DFT results

crystal  space group  case  functional  remark  result
gas-phase protolysis Co(acac)2 + HN(CH3)2 → Co(N(CH3)2)(acac) + Hacac  -  Hacac: acetylacetone (enol), acac: acetylacetonate  ωB97X-D3(BJ)  -  Co-O distance (reacting bond in the first reactant) 1.95 Å; Co-O Mayer bond order (reacting bond in the first reactant) 0.97; Hirshfeld charge on the Co in the first reactant 0.43 e; H-N distance (reacting bond in the second reactant) 1.01 Å; H-N Mayer bond order (reacting bond in the second reactant) 0.98
zincblende zinc sulfide  -  boron substituting for zinc  r2SCAN  this charge state isn't settled  Bader charge of the B atom (defect charge +1) 1.42 e; Bader charge of the B atom (defect charge -1) 0.81 e
tetragonal rutile tin dioxide  -  Bi atom occupying a Sn lattice site (BiSn), charge 0, spin 1/2, about D2h symmetry, nucleus: Bi with 6 O at 2.16 to 2.18 Å, part of the defect and with the most spin  HSE06  the isotropic part lacks core polarization  isotropic ²⁰⁹Bi hyperfine coupling a 30026 MHz; axial ²⁰⁹Bi hyperfine coupling b (A∥ = a + 2b) -7.65 MHz
tungsten mononitride  Pm-3m, No. 221  Os dissolved, chemical-potential range limited by precipitation of the pure elements or by vacancies forming spontaneously, without other compounds as competing phases  PBEsol on r²SCAN geometries  not checked against measurements; a lower, disordered structure isn't counted; a lower resting form isn't counted; this route is in doubt  equilibrium activation energy of diffusion as an interstitial, from its most stable site (W-rich) 5.66 eV; equilibrium activation energy of diffusion as an interstitial, from its most stable site (N-rich) 6.75 eV